Calculated properties

dolomite-type BaTi(BO3)2 in R-3
functional: TASK
calculated direct–fundamental bandgap difference (TASK): 0.03 eV